Calculated properties

- I$_5$KLa$_2$ [I4/mcm]: HSE06+D3 magnetic moment 0.0 μ_B/atom
- Al$_2$MnTe$_4$ [Amm2]: r2SCAN magnetic moment 0.0 μ_B/atom
- Mg$_2$MnNa$_3$Se$_6$ [C2/m]: r2SCAN (remark: the magnetic order is undecided) magnetic moment 0.2 μ_B/atom
- VReCl6 [R3]: r2SCAN+U magnetic moment 0.0 μ_B/atom
- GeScY [P$\bar{6}$2m]: r2SCAN magnetic moment 0.7 μ_B/atom
- CdTe$_4$Tl$_2$ [I$\bar{4}$2d]: r2SCAN+rVV10 magnetic moment 0.0 μ_B/atom
- Ag$_2$AlCrO$_4$ [R$\bar{3}$m]: r2SCAN magnetic moment 0.0 μ_B/atom
- MnCr(BO3)2 [P-1]: PBE magnetic moment 0.0 μ_B/atom